1. HfAgZn (space group P-62m), neutral Ag-on-Hf antisite, 27-atom cell, from the pure elements: HSE (remark: doubtful: it includes the strain energy of another functional's geometry) formation energy 0.62 eV
2. Fr2WOCl5 (space group I4mm), (100) surface, 3.6 Å film: HISS electronic density of states near the Fermi level (within about 0.2 eV) 0.550 states/eV per atom
3. TaCu3Zn2 (space group P4/mmm), Sn substituting for Ta, 1 in 4: vdW-DF3-opt2 electronic density of states near the Fermi level (within about 0.4 eV) 0.367 states/eV per atom
4. monoclinic Cd2HgSeTe2 (space group C2, No. 5), neutral Hg antisite on the Te site (Hg_Te), 24-atom cell, chemical potentials of the pure elements: LDA (remark: doubtful: it includes the strain energy of another functional's geometry) formation energy 1.37 eV
5. ScSeS (space group P-1), (100) surface, 11.2 Å film: LDA (remark: doubtful: the k-mesh, or the interpolation on it, may be too coarse) calculated minimum direct band gap 0.624 eV
6. tetragonal La5NS4(110) surface (space group I4/mmm, No. 139), 8.6 Å thick layer: HSE (remark: doubtful: it includes the strain energy of another functional's geometry) specific surface energy 0.47 J m⁻²
7. SrAg2Bi2 (space group P4/nmm): HSE (remark: doubtful: it includes the strain energy of another functional's geometry) enthalpy of formation -0.41 eV/atom
8. rhombohedral Y3ScO6 (space group R-3, No. 148), Mo-for-Y substitution (Mo_Y), 1 out of 12: GGA-PBEsol (remark: doubtful) calculated maximum bandgap in the neighbourhood of the Fermi energy 2.703 eV